First-principles data

With r²SCAN, we obtain for the (100) surface of ordered Hg₀.₅Zn₀.₅Te (No. 33) (thickness t = 3.8 Å) an electron affinity of 3.7 eV.